First-principles data

elementary step *CuI → *Cu + *I on Cu(111)
functional: rev-vdW-DF2
dTS(Cu-I), breaking bond: 3.35 Å
TS imaginary mode frequency with a frozen slab (absolute value): 34 cm⁻¹
net Bader charge of the adsorbate at the transition state: -0.23 e
E_ZPE(TS) − E_ZPE(IS): -0.01 eV